DFT results

Crystal; Symmetry; Functional; Result; expt.
Zr2TaC; R-3m; r²SCAN; "crystallographic density Dx 8.99 g/cc; energy relative to competing phases 208 meV/atom; atomization energy per atom 7.09 eV atom⁻¹; total density of states (TDOS) at EF 0.82 per eV per atom"; -
In2 N1 Zr4; #141; r²SCAN; "crystallographic density Dx 7.38 g/cc; energy relative to competing phases 52 meV/atom; atomization energy per atom 5.45 eV atom⁻¹; total density of states (TDOS) at EF 0.42 per eV per atom"; -
CdC6O2N10H8; #14; r²SCAN+rVV10; "crystallographic density Dx 1.95 g/cc; energy relative to competing phases 158 meV/atom; atomization energy per atom 4.65 eV atom⁻¹"; -
gallium telluride; #160; r²SCAN+D4; "crystallographic density Dx 5.35 g/cc; energy relative to competing phases -85 meV/atom"; GaTe (monoclinic, C2/m): density 5.44 g/cm³
RhZn; Pm-3m; r²SCAN; "crystallographic density Dx 10.48 g/cc; energy relative to competing phases -41 meV/atom; atomization energy per atom 3.87 eV atom⁻¹; total density of states (TDOS) at EF 0.47 per eV per atom"; -
Fe1 Pt2; #141; r²SCAN; "crystallographic density Dx 17.09 g/cc; energy relative to competing phases 5 meV/atom; atomization energy per atom 5.65 eV atom⁻¹; total density of states (TDOS) at EF 0.65 per eV per atom"; -
LuPtSn; P-62m; r²SCAN; "crystallographic density Dx 13.01 g/cc; energy relative to competing phases -137 meV/atom; atomization energy per atom 5.55 eV atom⁻¹; total density of states (TDOS) at EF 0.29 per eV per atom"; -
Bi5 Li11 Ti1; #8; r²SCAN; "crystallographic density Dx 5.25 g/cc; energy relative to competing phases 22 meV/atom; atomization energy per atom 2.52 eV atom⁻¹"; -
zincblende magnesium telluride; -; r²SCAN; "crystallographic density Dx 3.73 g/cc; energy relative to competing phases -524 meV/atom; atomization energy per atom 3.05 eV atom⁻¹"; "MgTe (hexagonal, P63mc): density 3.86 g/cm³; MgTe (phase not stated): cohesive energy 571 kJ/mol (heats of formation)"
olivine-type LiScGeO4; -; r²SCAN; "crystallographic density Dx 3.95 g/cc; energy relative to competing phases 5 meV/atom; atomization energy per atom 5.67 eV atom⁻¹"; -
chalcopyrite LGSe; -; r²SCAN+rVV10; "crystallographic density Dx 4.24 g/cc; energy relative to competing phases -75 meV/atom; atomization energy per atom 3.56 eV atom⁻¹"; LiGaSe2 (Pna21): density 4.24 g/cm³ (single crystal, calculated from X-ray cell)
Hf2 O12 P2 Se1; #7; r²SCAN+rVV10; "crystallographic density Dx 4.70 g/cc; energy relative to competing phases -1 meV/atom; atomization energy per atom 5.93 eV atom⁻¹"; -
In1 Nb3 O9; #7; r²SCAN+rVV10; "crystallographic density Dx 5.35 g/cc; energy relative to competing phases 96 meV/atom; atomization energy per atom 6.40 eV atom⁻¹"; -
Cu5 Zr1; #216; r²SCAN; "crystallographic density Dx 8.56 g/cc; energy relative to competing phases -2 meV/atom; atomization energy per atom 4.33 eV atom⁻¹; total density of states (TDOS) at EF 0.60 per eV per atom"; -
Cu2 Mn1 Te3; #11; r²SCAN; "crystallographic density Dx 6.36 g/cc; energy relative to competing phases 20 meV/atom; atomization energy per atom 3.22 eV atom⁻¹; total density of states (TDOS) at EF 0.39 per eV per atom"; -
SrZrGeO5; C2/c; r²SCAN; "crystallographic density Dx 4.86 g/cc; energy relative to competing phases -7 meV/atom; atomization energy per atom 6.15 eV atom⁻¹"; -
Nb5 Se8; #12; r²SCAN+rVV10; "crystallographic density Dx 6.73 g/cc; energy relative to competing phases 36 meV/atom; atomization energy per atom 5.28 eV atom⁻¹; total density of states (TDOS) at EF 0.28 per eV per atom"; -
Al1 C3 La3; #62; r²SCAN; "crystallographic density Dx 6.13 g/cc; energy relative to competing phases 187 meV/atom; atomization energy per atom 5.65 eV atom⁻¹; total density of states (TDOS) at EF 0.07 per eV per atom"; -
ScNbSi; P4/nmm; r²SCAN; "crystallographic density Dx 4.93 g/cc; energy relative to competing phases 0 meV/atom; atomization energy per atom 5.74 eV atom⁻¹; total density of states (TDOS) at EF 0.47 per eV per atom"; -
Fe1 Ta8; #139; r²SCAN; "crystallographic density Dx 16.07 g/cc; energy relative to competing phases 51 meV/atom; atomization energy per atom 7.57 eV atom⁻¹; total density of states (TDOS) at EF 1.03 per eV per atom"; -
Ag1 Cr2 Te4; #227; r²SCAN; "crystallographic density Dx 6.32 g/cc; energy relative to competing phases -30 meV/atom; atomization energy per atom 3.09 eV atom⁻¹; total density of states (TDOS) at EF 0.38 per eV per atom"; -
Cu3 In1; #194; r²SCAN; "crystallographic density Dx 9.18 g/cc; energy relative to competing phases 21 meV/atom; atomization energy per atom 3.53 eV atom⁻¹; total density of states (TDOS) at EF 0.32 per eV per atom"; -
Ga2 Nd2 Se1; #166; HSE06; "crystallographic density Dx 6.96 g/cc; energy relative to competing phases -61 meV/atom"; -
Ca3 Ge3 Ni2 O12; #15; r²SCAN+U; "crystallographic density Dx 4.72 g/cc; energy relative to competing phases 24 meV/atom"; -